DFT results

r2SCAN with semicore states run on amorphous In-Ga oxide (In:Ga = 1:1), O atom (bonded to 2 In and 1 Ga at 1.82 to 2.21 Å), defect-free, quenched sample 2 (remark: such values missed their lab check; a learned potential made the glass) finished: C_Q(¹⁷O) = 4.08 MHz
r2SCAN + T-matrix and Boltzmann transport run on Si, substitutional Al (AlSi), charge state -1, free-carrier scattering neglected (remark: this method missed its lab check on dopants that give free carriers) finished: phononic thermal conductivity at 300 K with 1 × 10¹⁷ defects per cubic centimeter = 165 W/m·K, kL (300 K, defect conc. 1e18 cm⁻³) = 164 W/m·K, lattice thermal conductivity at 300 K for a defect concentration of 1 × 10¹⁹ cm⁻³ = 161 W/m·K, 300 K lattice thermal conductivity at a defect density of 1E20 cm-3 = 136 W/m·K, lattice part of the thermal conductivity at 300 K with 1 × 10²¹ defects per cm³ = 83.7 W/m·K
PBE0-D3(BJ) on r2SCAN+rVV10 geometries run on a-SiOCN containing 11 at.% H (Si40O40N18C10H14 cell), reaction Si-C + H2O → Si-OH + H-C of one molecule with one Si-C bond, scission of one 1.98 Å bond chosen for its low-lying transition state, with 3 O and 1 C around the attacked silicon and 2 H and 2 Si around the leaving carbon, whose other bonds lie 101°, 102° and 140° from it (remark: the glass is a bond-switching model) finished: calculated HOMO–LUMO gap at Γ of the initial molecule-free cell = 6.46 eV, calculated reactant-state energy gap of the cell at the Gamma point (molecule alongside) = 6.57 eV, calculated gamma-point energy gap of the simulation cell at the TS geometry = 5.90 eV, calculated product-state energy gap of the cell at the Gamma point = 6.59 eV
r2SCAN on r2SCAN+rVV10 geometries run on OSG (SiCOH) with two methyl groups per three Si atoms (modeled as Si27C18O45H54), one triplet O2 molecule, closest guest–host pair O···H at 2.31 Å, in one cell's bottleneck centred 1.9 Å from the nearest atom of the glass without the guest (remark: not checked against measurements; the glass is a bond-switching model; the search can miss sites where the gas takes an electron or reacts; the gas only turns or shifts at the saddle; the top is approximate, as no saddle converged) finished: percolation barrier for permeation through the glass, measured from the free gas = 0.26 eV, diffusion activation energy ED (maximum along the most favourable pathway through the glass, measured from the most stable site) = 0.33 eV
rev-vdW-DF2//r2SCAN+rVV10 run on clean ruthenium (0001) surface, (cyclopentadienyl)tris(dimethylamido)hafnium adsorbed on a full inhibitor layer of pyridine (bound by pyridine → pyridine*; 2.5 per nm²), less one molecule per cell,, 1.57 nm² surface unit cell (remark: not checked against measurements) finished: adsorption energy for molecular (undissociated) adsorption, negative if favorable = -1.65 eV
r2SCAN+rVV10 run on tetragonal (P42/nmc) Hf0.5Zr0.5O2 with Y on 12.5% of the cation sites, Ti on 6.25% of the cation sites and compensating vacancies on 3.12% of the O sites, stress-free, one quasi-random Hf13Zr13Y4Ti2O62 cell (remark: the tetragonal cell is distorted, and is tetragonal only on average) finished: Ti effective coordination number = 4.7, mean Ti bond length = 1.912 Å, O effective coordination number = 3.3, mean O bond length = 2.138 Å
rev-vdW-DF2 run on H at a subsurface interstitial site of W(110), most stable subsurface site within 2.15 Å of the surface, 1.8 H per nm² (remark: this method missed its lab check on pure metals) finished: E_abs = E(host + H) − E(host) − ½ E(H2, gas) = 1.01 eV, energy relative to the H adatom = 1.73 eV
transition-state theory on rev-vdW-DF2//r2SCAN+rVV10 run on amorphous Ta2O5 with 4.7 OH per 100 Å² of surface, reaction C4H12NOSi* + H2 → C4H13NOSi + H* at a full inhibitor layer of bis(dimethylamino)dimethylsilane (bound by SiMe2(NMe2)2 + H* → SiC4H12N* + C2H7N; 3.1 per nm²), 1.27 nm² surface unit cell, gas-phase pressure of 10 Pa (remark: r2SCAN+rVV10 missed its lab check on layers' densities and losses; an unconfirmed saddle; one patch of a glass that a learned potential made; the slab has a lower form; with estimated vibrations) finished: kB T² d ln k/dT for the reaction from the adsorbed state at 250 °C = 1.68 eV, log10 k_fwd (k_fwd in s⁻¹, adsorbed reactant) at 250 °C = -5.9, log10(k_rev/s⁻¹) at 250 °C = 11.9, log10 γ (γ = reaction probability per collision) at 250 °C = -17.8
HSE06 run on alpha-quartz SiO2 (P3221), C on O's site next to Sn on Si's site, charge +1, spin 1/2, about C1 symmetry, nucleus: Sn with 2 O at 1.97 to 2.30 Å, part of the defect, 3.03 Å from the atom with the most spin (remark: this charge is never the stable one) finished: Voronoi spin population of the atom = 0.021 electrons, spin-up minus spin-down s occupation in the atom's PAW sphere = 0.003 electrons, p-projected spin magnetization within the atom's PAW sphere = 0.018 electrons
PBEsol run on fluorite-type CoSi2 (Fm-3m), Cd replacing Co (CdCo) (remark: not checked against measurements) finished: one third of the trace of the isotropic elastic dipole tensor, Tr(P)/3 (positive if the defect expands the lattice) = 18.9 eV
optB88-vdW//rev-vdW-DF2 run on dissociation of adsorbed CH2CHCHC into CHCHCHC* and H* on Si-terminated t-WSi2(112) (tetragonal) (remark: the same calculation in rev-vdW-DF2 missed its lab check; the surface itself rearranges) finished: forward activation barrier from the adsorbed reactant = 1.46 eV
r2SCAN-D4//ωB97X-D3(BJ) run on gaseous MoMeCl2⁺, triplet, cation of: dichloro(methyl)molybdenum (remark: the singlet is spin-contaminated, so the true gap is probably about twice this) finished: S–T gap E_singlet − E_triplet (without ZPVE) = 0.29 eV
LC-ωPBE-D3(BJ)/SMD//B3LYP-D4 run on aqueous-phase reaction between H2O2 and Si(OH)(SiH3)3 forming H2O and Si(OH)(SiH3)2(OSiH3), in pure water, 1 M undissociated molecules, continuum solvation only (remark: checked against only a few measurements) finished: Gibbs free energy of reaction at 25 °C = -505.8 kJ/mol
B2GP-PLYP-D3(BJ)//ωB97X-D3(BJ) run on gas-phase dissociative ionization e⁻ + SnMe3(OPh) → SnMe2(OPh) + CH3⁺ + 2 e⁻ (remark: not checked against measurements) finished: thermodynamic threshold energy at 0 K = 12.65 eV
r2SCAN-D4//rev-vdW-DF2 run on solid Ga(C3H9OP)Cl3 (C3H9OP has SMILES CP(C)(C)=O), molecular crystal, space group Cc, 2 formula units per primitive cell (remark: the same calculation in rev-vdW-DF2 missed its lab check on differences between like compounds; melting and decomposition are ignored; this method overstates metal-organics' vapor pressures, on average over tenfold) finished: log₁₀(P_sat/Pa) at 25 °C = -4.4, log₁₀(P_sat/Pa) at 125 °C = 0.7, log₁₀(P_sat/Pa) at 175 °C = 2.3, log₁₀(P_sat/Pa) at 225 °C = 3.6, sublimation temperature at 1 Torr vapor pressure = 441 K
LAK on r2SCAN geometries run on amorphous Ga-Zn mixed oxide with a molar Ga-to-Zn ratio of 5:1, Ga atom (bonded to 4 O; 3.82 Å from the defect) at interstitial H (charge +1; as a hydroxyl; nearest metals Ga at 2.4 Å, Ga at 2.6 Å, Ga at 2.6 Å, Ga at 2.8 Å and Ga at 3.4 Å) (remark: such values missed their lab check; a learned potential made the glass; includes a lasting rearrangement of the glass) finished: C_Q (e²qQ/h) of ⁷¹Ga = 21.6 MHz
harmonic transition-state theory on r2SCAN+rVV10//rev-vdW-DF2 run on the reaction SiF4* → SiF3* + F* on Si-terminated IrSi(011) (axes b < a < c) (remark: the same calculation in rev-vdW-DF2 missed its lab check on barriers) finished: log10 k_fwd (s⁻¹) at 200 °C = 6.5, log10 k_fwd (s⁻¹) at 300 °C = 7.4, log10 k_fwd (s⁻¹) at 400 °C = 8.1, log10 of the reverse rate constant in s⁻¹ at 300 °C, per site at unit coverages = -5.1, log10 γ at 300 °C, γ = reaction probability per gas-surface collision = -4.8
transition-state theory on rev-vdW-DF2//r2SCAN+rVV10 run on clean molybdenum (110) surface, reaction GaCl3 → GaCl2* + Cl* at a full inhibitor layer of (dimethylamino)trimethylsilane (bound by SiMe3(NMe2) → SiC5H14N* + ½ H2; 2.0 per nm²), less one molecule per cell,, 1.54 nm² surface unit cell, gas-phase pressure of 10 Pa (remark: not checked against measurements; an upper limit; with estimated vibrations) finished: log10 γ (γ = reaction probability per collision) at 250 °C = 0.0
r2SCAN run on In-Ga-Zn oxide (amorphous, 1:2:1 metal atomic ratio), O atom (bonded to 2 In and 1 Ga; 2.49 Å from the defect) at an O vacancy holding one H (charge -1; as H on metal; the missing O was bonded to 1 In and 2 Ga; nearest metals Ga at 1.9 Å, In at 2.5 Å, Ga at 2.7 Å, In at 3.0 Å and In at 3.6 Å) (remark: not checked against measurements; a learned potential made the glass; metals trap two of the electrons, and in HSE06 such forms are almost never as stable as charge +1; includes a lasting rearrangement of the glass; without the cell's charged background, about 0.2 eV higher per unit of positive charge; with the core hole its sign may differ) finished: ΔEB(O 1s, initial state) with respect to the pristine-film O average = 0.73 eV, initial-state ΔBE(O 1s) vs. the same atom without the defect = 0.27 eV
optB88-vdW//r2SCAN+rVV10 run on clean copper (111) surface, reaction [C6H6N]* + HfCp(NMe2)3 → NMe2* + [C6H6N]Hf(C5H5)(NMe2)2 (HfCp(NMe2)3 = (cyclopentadienyl)tris(dimethylamido)hafnium) at a full inhibitor layer of aniline (bound by aniline → C6H6N* + ½ H2; 5.4 per nm²), less one molecule per cell,, 1.48 nm² surface unit cell (remark: not checked against measurements; a higher saddle may lie on the way; a surface atom is drawn up, over an unknown barrier; an inhibitor lifts off the surface, over an unknown barrier; from a constrained structure, not a true saddle; the true top may be higher) finished: TS energy relative to separated reactants = 1.81 eV, barrier height measured from the adsorbed state = 2.64 eV
r2SCAN run on monoclinic O2Zr (P21/c), S replacing O (SO), charge +2, on the O site with 3 Zr at 2.05 to 2.16 Å, atom: S with 1 O at 1.70 Å and 4 Zr at 2.52 to 3.33 Å, part of the defect finished: ground-state Bader charge of S = -0.11 e
r2SCAN on rescaled PBEsol geometries run on cubic Co (Fm-3m), unsupported (100) film with a thickness of 1.73 nm, made, 10 monolayers finished: density of states at the Fermi level = 0.648 states/(eV atom)
r2SCAN+rVV10 run on polar Pca2₁ phase of HfO2 with 3.12 cat.% Ba and compensating vacancies on 1.56% of O sites, ε = +2% (biaxial), (001) film, Hf31BaO63 SQS supercell, uniform P reversal, spacer and polar layers trading places finished: mean anion travel with respect to the cation sublattice = 0.488 Å, effective charge of an anion over its travel = -1.86 e
LAK ΔSCF on r2SCAN geometries run on amorphous InGaZnO4 of low density (4.75 g/cm³), Ga atom (neighbours O at 1.95, 1.99 and 2.02 Å; H at 1.56 and 1.85 Å; nearest metal Ga at 2.94 Å; 1.56 Å from the defect) at an O vacancy holding two H (charge 0; as two H on metals; the missing O was bonded to 1 Ga and 2 Zn; nearest metals Ga at 1.8 Å, Zn at 2.0 Å, Zn at 2.8 Å, In at 2.9 Å and Ga at 3.7 Å) (remark: not checked against measurements; a learned potential made the glass) finished: XPS chemical shift ΔEb of the Ga 2p level relative to its mean in the defect-free film = -0.01 eV
harmonic transition-state theory on rev-vdW-DF2 run on CH2CHCHCO(ads) → CH2CHCH(ads) + CO(ads) on Ir(211) (remark: this method missed its lab check on barriers; the saddle is mainly another motion than the bond's breaking) finished: log10 k_fwd (s⁻¹) at 200 °C = 9.5, log10 k_fwd (s⁻¹) at 300 °C = 10.0, log10 k_fwd (s⁻¹) at 400 °C = 10.3, log10 of the reverse rate constant in s⁻¹ at 300 °C, per site at unit coverages = -0.2, log10 γ at 300 °C, γ = reaction probability per gas-surface collision = 0.0
scalar-relativistic r2SCAN run on pair of neutral Li and O atoms in vacuum, lowest state identified, spin-unrestricted SCF finished: ⟨S^2⟩ at 1.2 Å separation = 0.76, ⟨S^2⟩ at 1.3 Å separation = 0.76
r2SCAN ΔSCF on r2SCAN+rVV10 geometries run on pristine (0001) facet of α-phase Al2O3, surface Al atom (bonded to 3 O, and to N of the adsorbate; 0.3 Å above the adsorbate-free surface's top heavy atom; one of 3 alike) beside intact adsorbed Zr(NEtMe)4, θ = 0.73 nm⁻² (remark: its lab check passed, but had no case like this; its calibration, in a metal, may not carry over) finished: EB(Al 2p3/2) (adsorbate-free surface E_vac = 0, calibrated to one experimental line) = 77.99 eV
ωB97X-D3(BJ) run on gaseous Si(OH)3(OEt)⁺, doublet, cation of: ethoxytrihydroxysilane finished: Hirshfeld spin population of the ethoxide ligand = 0.94
B3LYP-D4/C-PCM run on seventh transition state in the aqueous cleavage of the Si-N bond of Si(NH2)3-NHSiH3 (a cluster model of silicon nitride) by acid hydrolysis with H3O⁺, 3 further explicit waters, etchant at 1 mol/L, associative path; at this point: Si-N breaks finished: Si–N(leaving group) distance = 2.498 Å, imaginary frequency (absolute value) = 124 cm^-1
PBEsol ΔSCF on r2SCAN geometries run on baddeleyite-type HfO2, Pb replacing Hf (PbHf), charge 0, atom: Hf with 7 O at 2.04 to 2.25 Å, 3.5 Å from the defect (remark: such values missed their lab check, which had only other elements; the frozen core may make Hf's shifts 10 to 20% too large) finished: binding-energy shift of the Hf 4f photoemission peak from its position in the defect-free material = -0.08 eV
transition-state theory on r2SCAN+rVV10 run on clean TiN(100) surface, MoO2Cl2 adsorbed on a full inhibitor layer of bis(dimethylamino)dimethylsilane (bound by SiMe2(NMe2)2 → SiC4H12N* + C2H6N*; 1.1 per nm²), less one molecule per cell,, 1.78 nm² surface unit cell, gas-phase pressure of 10 Pa (remark: not checked against measurements; its electronic state is in doubt; with estimated vibrations) finished: log10(equilibrium coverage) of the molecularly adsorbed species at 400 °C, as a fraction of sites and with reactions neglected = 0.0
PW6B95-D3(BJ)//ωB97X-D3(BJ) run on formation of Sc(SiCl3)Cl2 from ScCl3 and SiCl2 via gas-phase insertion (remark: the same calculation in ωB97M-V missed its lab check on transition metals' reaction enthalpies) finished: enthalpy of reaction at 298 K = -87.3 kJ/mol